First-principles data

Compound & Space group & Method & Result \\
\hline
Ra2EuBiO6 & R-3 & r2SCAN meta-GGA & largest spin moment within a sphere 5.91 μB \\
gadolinium scandate & R-3 & r2SCAN meta-GGA & largest spin moment within a sphere 6.83 μB \\
K5Co2O6 & C2/c & r2SCAN+U & largest spin moment within a sphere 2.82 μB; best other order less best altermagnet -0.5 meV per magnetic atom \\
CaCuNiF6 & P42nm & r2SCAN+U & largest spin moment within a sphere 1.74 μB; mean spin splitting in the top 1 eV of filled states 0.035 eV; mean spin splitting in the bottom 1 eV of empty states 0.053 eV; best other order less best altermagnet 0.3 meV per magnetic atom \\
CeRh2P2 & P4/nmm & r2SCAN meta-GGA & largest spin moment within a sphere 0.75 μB \\
Bi4MnS7 & C2/m & r2SCAN meta-GGA & largest spin moment within a sphere 4.30 μB \\
full-Heusler Ru2CrAl & - & r2SCAN meta-GGA & largest spin moment within a sphere 1.67 μB \\
C14H14MnN10 & P21/c & r2SCAN+rVV10 & largest spin moment within a sphere 4.07 μB; mean spin splitting in the top 1 eV of filled states 0.011 eV; mean spin splitting in the bottom 1 eV of empty states 0.025 eV; best other order less best altermagnet -0.2 meV per magnetic atom \\